Simulation summary

1. NH₂-covered α-cristobalite SiO₂(101) (coverage 4.9 nm⁻²), reaction N-H* + WF6 → N-WF5* + HF (first ligand exchange), 1.63 nm² cell: RPBE//r2SCAN+rVV10 (remark: r2SCAN+rVV10 missed its lab check on barriers; the surface is metastable, as it has a lower form) E_a (from the adsorbed state) 0.87 eV, E_TS relative to the separated reactants 1.08 eV, reverse barrier, largest rise from a minimum to a saddle 0.78 eV, effective activation barrier E_eff (maximum height of any state above any preceding state, desorption included) 1.08 eV